Calculated properties

Task: estimate the RPBE//rev-vdW-DF2 result for the reaction H2O2* → OOH* + H* on Mo(110) precovered with 1.7 C6H6 per nm² (1.75 nm² cell) (remark: only an estimate, as no saddle converged; a reactant or product has no intact minimum; the clean surface's cell may differ in width; the clean surface's value is doubtful).
Answer: ΔΔE_TS (covered − clean, each vs. gas phase) 0.42 eV

Q: What does RPBE//rev-vdW-DF2 give for H₂ dissociation (H₂* → 2 H*) on Ir(111) with 7.8 preadsorbed NH per nm² (surface cell area 1.03 nm²) (remark: the layer has a lower arrangement that the search missed; the barrier may be too high, as the path starts above the reactants' lowest state; counts from the reactant's rearranged layer; the top may be too high, as its layer is in a higher form than the reactant's; the saddle is mainly another motion than the bond's breaking; the clean surface's value is doubtful)?
A: The ΔΔE_TS (covered − clean, each vs. gas phase) is 0.42 eV.

Task: estimate the r2SCAN+rVV10//rev-vdW-DF2 result for the surface reaction SiH(CH₃)₃_ads → Si(CH₃)₃_ads + H_ads on Ru(0001) with 5.9 × 10¹⁴ cm⁻² of preadsorbed Cl (surface cell area 1.02 nm²) (remark: the same calculation in rev-vdW-DF2 missed its lab check on clean surfaces' barriers; the clean surface's value is doubtful; it binds differently on the clean surface).
Answer: ΔΔE_TS (covered − clean, each vs. gas phase) -0.27 eV

Task: estimate the optB88-vdW//rev-vdW-DF2 result for the elementary step BH₃* → BH₂* + H* on the Rh(111) surface precovered by 2.5 Me-amd nm⁻² (1.57 nm² cell, Me-amd: N,N'-dimethylacetamidinate) (remark: the same calculation in rev-vdW-DF2 missed its lab check on clean surfaces' barriers; the clean surface's cell may differ in width).
Answer: ΔΔE_TS (covered − clean, each vs. gas phase) 0.02 eV